Computed values

AgIn8Bi2 (C2/m) by r²SCAN -> unscreened plasma energy of free electrons 5.51 eV, least unscreened plasma energy over polarisations 5.05 eV, lowest plasmon 11.10 eV, plasmonic quality −ε1/ε2 at 633 nm 1.1, sunlight absorbed by an opaque piece 19 %, daylight through a 10 nm film 14 %
Sr₂IrN (I4̄2d, No. 122) by r2SCAN+rVV10 -> unscreened plasma energy of free electrons 4.02 eV, least unscreened plasma energy over polarisations 1.71 eV, lowest plasmon 4.52 eV, width of clear window above plasmon 0.00 eV, plasmonic quality −ε1/ε2 at 633 nm 0.21, sunlight absorbed by an opaque piece 52 %
TiIrP (Pnma, No. 62) by r²SCAN -> unscreened plasma energy of free electrons 1.56 eV, least unscreened plasma energy over polarisations 1.25 eV, lowest plasmon 22.45 eV, sunlight absorbed by an opaque piece 46 %, daylight through a 10 nm film 18 %, width of hyperbolic range 0.00 eV
YHf3Ru4 (R-3m) by r²SCAN -> unscreened plasma energy of free electrons 4.99 eV, lowest plasmon 12.55 eV, sunlight absorbed by an opaque piece 47 %, daylight through a 10 nm film 26 %, width of hyperbolic range 0.00 eV, mean interband ε2 from 800 to 2500 nm 19
BaPdSn6 (P4/mmm) by r²SCAN -> unscreened plasma energy of free electrons 4.31 eV, lowest plasmon 11.97 eV, plasmonic quality −ε1/ε2 at 633 nm 0.21, sunlight absorbed by an opaque piece 35 %, daylight through a 10 nm film 17 %, width of hyperbolic range 0.00 eV
PtAgAu₂ (P4/mmm, No. 123) by r²SCAN -> unscreened plasma energy of free electrons 7.18 eV, least unscreened plasma energy over polarisations 6.59 eV, lowest plasmon 23.00 eV, plasmonic quality −ε1/ε2 at 633 nm 0.55, sunlight absorbed by an opaque piece 31 %, daylight through a 10 nm film 29 %
Y₂MgRu₃ (P6₃/mmc, No. 194) by r²SCAN -> unscreened plasma energy of free electrons 4.04 eV, least unscreened plasma energy over polarisations 3.04 eV, lowest plasmon 8.52 eV, plasmonic quality −ε1/ε2 at 633 nm 0.12, sunlight absorbed by an opaque piece 38 %, daylight through a 10 nm film 19 %
Ag₄GaSn (Imma, No. 74) by r²SCAN -> unscreened plasma energy of free electrons 5.45 eV, least unscreened plasma energy over polarisations 4.55 eV, lowest plasmon 10.44 eV, plasmonic quality −ε1/ε2 at 633 nm 0.52, sunlight absorbed by an opaque piece 27 %, daylight through a 10 nm film 21 %